DFT results

[HSE] Al₃PSb₂ in P3m1 (remark: without LO-TO splitting): highest phonon wavenumber at q = 0 (without LO–TO splitting) = 425 cm⁻¹
[GGA-PBEsol] Cr3Si-type Ti₃Pt, +3% shear strain between [001] and [110] (remark: without LO-TO splitting): highest phonon wavenumber at q = 0 (without LO–TO splitting) = 313 cm⁻¹
[r²SCAN] Al₂Se₂Te in I4₁md, at 8 GPa: softest optical mode frequency at q = 0 (negative if unstable) = 44.05 cm⁻¹, Tr(κL)/3 at 300 K = 4.459 W m⁻¹ K⁻¹, 300 K lattice thermal conductivity (LTC) transverse to the c axis = 4.430 W m⁻¹ K⁻¹, κph ∥ c at 300 K = 4.515 W m⁻¹ K⁻¹, Tr(κL)/3 at 300 K with zero isotopic mass variance = 4.565 W m⁻¹ K⁻¹
[r2SCAN+rVV10] Zn2GaPN4 in I-4: me* = 0.30 mₑ